formula & space group & method & refractive index along the b axis at 589 nm & refractive index at 16° from [001] at a wavelength of 589 nm & index of refraction at 43° to the a-axis for a wavelength of 589 nm \\
\hline
K$_3$Rh(C$_2$O$_4$)$_2$Cl$_2$·4H$_2$O & #12 & r²SCAN shifted to the HSE06 gap & 1.59 & 1.60 & 1.80 \\